Computed values

crystal	symmetry	case	method	remark	a_iso(²⁷Al) [MHz]	²⁷Al anisotropic hyperfine constant b (A∥ = a + 2b) [MHz]
alpha-Al2O3	-	Hf replacing Al next to Ca replacing Al (HfAl–CaAl), charge -1, spin 1/2, about C3 symmetry, nucleus: Al with 6 O at 1.81 to 2.01 Å, 2.9 Å from the atom with the most spin, mean of 3 alike	PBEsol on HSE06 geometries	the isotropic part lacks core polarization	19.6	0.42
wurtzite AlN	P63mc	Y replacing Al next to Mg replacing Al (YAl–MgAl), charge 0, spin 1/2, about Cs symmetry, nucleus: Al with 4 N at 1.87 to 1.90 Å, 4.52 Å from the atom with the most spin, mean of 2 alike	DD-PBE0 on HSE06 geometries	the isotropic part lacks core polarization	1.31	1.34